Calculations on a 2D form of ordered SnS₁.₅Se₀.₅ (space group Cm) (layer count 1) with DFT-LDA yield a hole effective mass (harmonic mean over directions) of 0.442 m₀.

Calculations on a (001) surface slab of RbF (~11 Å thick, outermost Rb replaced by K) with r2SCAN meta-GGA yield an ionization potential of 6.5 eV.

Calculations on the (0001) facet of rhombohedral Sb (space group R3̄m) (slab thickness = 11.0 Å) with DFT-LDA yield an E_surf of 0.4 J m⁻².

With HSE06 hybrid DFT, we obtain for the (010) facet of ordered HgSe₀.₅Te₀.₅ (space group Pmc2₁) (slab thickness = 7.7 Å) a calculated E_g^dir of 1.074 eV.